crystal & symmetry & system & functional & mean distance from As to its 8 nearest neighbours [Å] \\
\hline
Mn$_2$AsP & Pmc2$_1$ & superlattice with a 3 + 3 repeat & PBEsol & 2.517 \\